First-principles data

r2SCAN predicts that trigonal Al3 As6 Ga2 In1 in P3m1 (uniaxial strain ∥ [11-20]: +0.8%) has a mean electron mass of 0.16 m_e.

PBEsol predicts that monoclinic Pb2 S3 in P21/c (2 GPa) has a volume of 24.6 Å³/atom.

HISS gives Pd3Cu2 in R-3m a density of states within about 0.2 eV of the Fermi level of 0.674 states/eV per atom.

AM05 predicts that tetragonal Cr2 Si2 Y1 in I4/mmm has a density of states within about 0.2 eV of the Fermi level of 0.432 states/eV per atom and a largest spin moment on one atom of 1.633 μB.

PET-OMat-S (machine-learned potential) gives rhombohedral Al1 Ga3 In1 N5 in R3m a volume of 10.1 Å³/atom.

r2SCAN predicts that monoclinic Bi3 Ca4 O14 Sb1 in C2/m (remark: doubtful) has a theoretical smallest direct gap of 1.220 eV.

TASK predicts that orthorhombic Mn1 Mo1 Nb6 in Pmmm has a density of states within about 0.4 eV of the Fermi level of 0.797 states/eV per atom.

MACE-MPA-0 (machine-learned potential) gives tetragonal Al1 Cu6 Zr1 in P4/mmm a lowest optical phonon at the zone centre (negative if imaginary) of 67.74 cm⁻¹.